{"compound": "NbW2MoSe8", "space_group": "#25", "method": "DFT (PBE)", "remark": "doubtful: it includes the strain energy of another functional's geometry", "formation energy [eV per atom]": -0.6}